Calculated properties

Task: estimate the r2SCAN result for ordered W₀.₅Mo₀.₅Si₂ (P2₁/m, No. 11).
Answer: density of states within about 0.4 eV of the Fermi energy 0.092 states/eV per atom

Q: What does LDA give for a 2D sheet of PbSeO₃ (P2₁/m, No. 11) (3 layers) (remark: doubtful)?
A: The hole conductivity effective mass (directional harmonic mean) is 3.791 m_e.

Task: estimate the LDA result for a neutral tin-site vacancy (next to 4 Ge) in ordered Sn₀.₂Si₀.₁Ge₀.₇ (Cm, No. 8) (30-atom cell, from the pure elements) (remark: doubtful: it includes the strain energy of another functional's geometry).
Answer: energy of formation 2.97 eV

Q: What does LDA give for a 2D sheet of HfTeSe (remark: doubtful: it includes the strain energy of another functional's geometry)?
A: The ΔE_mix vs. isostructural 2D HfSe₂ and 2D HfTe₂ is 1.240 meV per atom.

Q: What does TPSS give for Si substituting for B in RbMgBO3 (P63/mmc) (1 in 6) (remark: doubtful: it includes the strain energy of another functional's geometry)?
A: The substitution energy E_sub is 1.30 eV.

Q: What does PBE give for germanium-site aluminum (site 5 of 5) in Ge₅Si₇ (P3m1, No. 156) (5% Al) (remark: doubtful: the moment doesn't fit the electron count, so bands are partly filled on this k-mesh)?
A: The total spin moment m_s of the cell is 0.553 μB and the largest atomic spin magnetic moment is 0.076 μB.

Q: What does PW91 give for the Pb₃SSeTe(112̄0) surface (P3m1, No. 156) (6.5 Å film)?
A: The VBM depth below vacuum is 4.55 eV.

Q: What does r2SCAN give for ordered Sn₀.₆Si₀.₄ (Cm, No. 8)?
A: The volume is 28.7 Å3/atom.

Q: What does r2SCAN give for ZnSnAsSb (R3m, No. 160)?
A: The density of states within about 0.4 eV of the Fermi energy is 0.043 states/eV per atom.

Q: What does GFN1-xTB (tight binding) give for a 2D sheet of BN?
A: The mean in-plane stiffness (2D Young's modulus) is 261.4 N/m.

Task: estimate the r2SCAN+D3(BJ)-ATM result for SnGe₄Si (P3m1, No. 156).
Answer: formation energy 0.06 eV per atom

Q: What does r2SCAN give for oxygen-site fluorine (site 1 of 2) in LiMnNbO₄ (P4₃22, No. 95) (1 in 16)?
A: The computed largest energy gap near the Fermi level is 1.552 eV and the computed occupied-unoccupied gap is 0.000 eV.

Q: What does r2SCAN give for the B19 WIr(001) surface (Pmma, No. 51) (19.4 Å film) (remark: doubtful: it includes the strain energy of another functional's geometry)?
A: The specific surface energy is 2.66 J m-2.

Task: estimate the PBE+D3(BJ) result for nitrogen-site carbon in Cu₂NF (P4̄m2, No. 115) (12.5% C).
Answer: density of states within about 0.4 eV of the Fermi energy 0.361 states/eV per atom

Task: estimate the PBEsol+D3(BJ) result for a 2D sheet of BiSbTe₃ (R3m, No. 160) (1 layer).
Answer: EA 4.13 eV

In experiments on bulk LiCl (NaCl structure, Fm-3m), the band gap is 9.4 eV.
Task: estimate the HSE06@PBE result for the rock-salt LiCl(001) surface (12.8 Å film).
Answer: computed direct gap E_g,dir 7.143 eV

Q: What does PET-OMAD-S (machine-learned potential) give for the ordered Si₀.₅Ge₀.₅(001) surface (Pmma, No. 51) (22.4 Å film, hydrogen-capped)?
A: The γ (relative to bulk and molecular H₂) is 0.584 J m-2.

Q: What does LDA give for the Li₂AuGa(110) surface (F4̄3m, No. 216) (4.4 Å film) (remark: doubtful)?
A: The E_vac − E_F is 3.32 eV.

Task: estimate the r2SCAN result for hafnium-site scandium in Hf₂Ag (I4/mmm, No. 139) (10% Sc).
Answer: unit-cell parameter a 3.189 Å, cell parameter along the c axis 12.02 Å, ⟨d⟩ from the doped site to its 12 NNs 3.087 Å and ΔV_atom/V_atom 0.207 %

Task: estimate the LDA result for a sheet of alpha-V2O5 (Pmmn) (2 layers).
Answer: VBM depth below vacuum 9.10 eV

Task: estimate the PBE result for the ordered NiGe₀.₅Si₀.₅(001) surface (P2₁, No. 4) (9.1 Å film).
Answer: E_vac − E_F 4.63 eV

Q: What does r2SCAN give for the AgInBi(010) surface (Imm2, No. 44) (8.4 Å film)?
A: The E_vac − E_F is 4.06 eV.

Q: What does r2SCAN give for a 2D sheet of ZrTiN₂Cl₂ (P2/m, No. 10) (1 layer)?
A: The computed direct gap E_g,dir is 1.920 eV.

Task: estimate the LDA result for a 2D sheet of PbO (Pmn2₁, No. 31) (4 layers).
Answer: hole conductivity effective mass (directional harmonic mean) 2.296 m_e